Simulation summary

When Pb₃CdSe₄ (lead cadmium selenide) (#12) is calculated with PBEsol, the calculated minimum direct band gap is 0.686 eV.

We ran MACE-MPA-0 (machine-learned potential) on AlFMnO₅Sr₂ (#47) (remark: not the ground state) and found that its cell volume per atom is 11.5 Å^3/atom.

When Ti₂PtPdSi₂ (titanium platinum palladium silicide) (#31) ((100) biaxial strain, ε = +2%) is calculated with PET-OMAD-S (machine-learned potential), the E_strain is 8.024 meV per atom and the mean in-plane stress σ∥ (positive = tensile) is 4.396 GPa.

We ran PBE+U on Sr₅V₄O₁₅ (strontium vanadium oxide) (#164) and found that its total magnetic moment per atom is 0.00 Bohr magnetons per atom.

We ran PBE on InGaAl₂Sb₄ (indium gallium aluminum antimonide) (#115) (-2% strain applied along the [110] axis) and found that its E_strain is 1.925 meV per atom and its uniaxial stress (+ tensile, − compressive) is -0.942 GPa.

When LaYAl₂O₆ (lanthanum yttrium aluminum oxide) (#155) (+1% strain applied along the [0001] axis) is calculated with PBEsol, the calculated electronic band gap is 4.41 eV.

We ran PET-MAD-S 1.6 (machine-learned potential) on HgS₂SeZn₂ (#44) and found that its bulk elastic modulus is 64 GPa.

When SiC (P3m1) is calculated with PBEsol, the density of electronic states g(E) within roughly 0.2 eV on either side of the Fermi level is 0.225 states/eV per atom.